Simulation summary

r2SCAN+rVV10//rev-vdW-DF2 predicts that the reaction chd* → cyclo[CH2CHCHCHCHCH]* + H* on Rh(111) precovered with 1.9 acac per nm² (1.57 nm² cell, acac: acetylacetonate, chd: 1,3-cyclohexadiene) (remark: the same calculation in rev-vdW-DF2 missed its lab check on clean surfaces' barriers; the slab's lower magnetic state isn't used; the clean surface's cell may differ in width; the clean surface's value is doubtful) has an energy of the transition state less that on the clean surface, both relative to the gas of 0.23 eV.